[HSE06] (001)-oriented Np₂Se₅ surface (space group P4₂/nmc), film thickness 10.3 Å (remark: doubtful: the k-mesh, or the interpolation on it, may be too coarse): total magnetic moment per atom = 0.98 Bohr magnetons per atom
[PBEsol] Ni₃AgAl₄ (space group R3m): total magnetic moment per atom = 0.16 Bohr magnetons per atom